{"compound": "MgCdZn2Te4", "space_group": "No. 8", "method": "DD-r²SCANH with spin-orbit coupling", "theoretical band gap [eV]": 2.09}
{"compound": "BaSr2Ge3O9", "space_group": "No. 2", "method": "HSE06 hybrid DFT", "theoretical band gap [eV]": 5.10}
{"compound": "Rb6MnInO6", "space_group": "No. 4", "method": "r²SCAN+U", "theoretical band gap [eV]": 1.59}
{"compound": "Pb3CuSbSe5", "space_group": "P3m1", "method": "HSE06 hybrid DFT", "theoretical band gap [eV]": 0.30}
{"compound": "SiSeS", "space_group": "No. 14", "method": "vdW-DF-cx", "theoretical band gap [eV]": 2.55}
{"compound": "MgS2O6Cl2", "space_group": "No. 147", "method": "HSE06 hybrid DFT", "theoretical band gap [eV]": 6.39}
{"compound": "AgAlSeS", "space_group": "No. 9", "method": "HSE06 hybrid DFT", "theoretical band gap [eV]": 2.68}
{"compound": "MgIn4P4Te", "space_group": "No. 160", "method": "HSE06 hybrid DFT", "theoretical band gap [eV]": 1.21}
{"compound": "LuAu2ScS4", "space_group": "No. 26", "method": "r²SCANh", "theoretical band gap [eV]": 2.57}
{"compound": "YbPdSn2", "space_group": "No. 63", "method": "r2SCAN meta-GGA", "theoretical band gap [eV]": 0.00}
{"compound": "Ba3Ta2O5N2", "space_group": "No. 36", "method": "r²SCANh", "theoretical band gap [eV]": 2.52}
{"compound": "CaPd3B", "space_group": "No. 221", "method": "r2SCAN meta-GGA", "theoretical band gap [eV]": 0.00}